DFT results

r2SCAN+rVV10 gives the reaction HF(g) → HF(surface, split or whole) on hexagonal La2O3(0001) with 7.5 HF nm⁻² adsorbed on the initially clean surface (1.20 nm² cell) (remark: not checked against measurements; a rebuilt layer, which a real surface needn't reach) an integral reaction energy at this coverage, averaged from zero coverage of -2.65 eV and an incremental reaction energy, averaged from 5.8 per nm² up to this coverage of -2.93 eV.